DFT-PBE gives strontium scandium bismuth oxide (Sr2ScBiO6) in C2/c (remark: doubtful: it includes the strain energy of another functional's geometry) an E_form of -2.41 eV atom⁻¹.
WC gives hafnium zirconium carbide (Hf2ZrC3) in I4/mmm an E_form of -1.04 eV atom⁻¹.